First-principles data

BaCaZn10 [Pmmm] was studied in r2SCAN, where its incompressibility equals 63 GPa.